Calculated properties

LiAsO2 in P4/nmm was studied in HSE06+D3, where its calculated bandgap energy equals 1.8 eV. intermetallic VRh in Pmma (lattice fixed to that of NbRh) was studied in TPSS, where its calculated bandgap energy equals 0.0 eV. Within DFT-PBEsol, Na2CdBr4 (sodium cadmium bromide) in Cmmm (uniaxially strained by -1.5% along [001]) is found to have a calculated bandgap energy of 3.1 eV. Within AM05, Na3GaI4 (sodium gallium iodide) in I4/mmm (uniaxially strained by +1.5% along [110]) is found to have a calculated bandgap energy of 2.1 eV. Within DFT-r2SCAN, KRuF6 (potassium ruthenium fluoride) in R-3 is found to have a calculated bandgap energy of 2.0 eV. Within HISS+SOC, CdHg4SeTe4 in Imm2 is found to have a calculated bandgap energy of 0.2 eV. Within DFT-r2SCAN, calcite-type FeBO3 in R-3c (uniaxially strained by -1% along [0001]) is found to have a calculated bandgap energy of 1.7 eV. intermetallic Ni6ZnSn in P-6m2 was studied in v2-sregTM, where its calculated bandgap energy equals 0.0 eV.